In3Ga2P3As2 (R3m)
functional: MACE-MPA-0 (machine-learned potential)
remark: without LO-TO splitting
top zone-centre optical mode: 341 cm⁻¹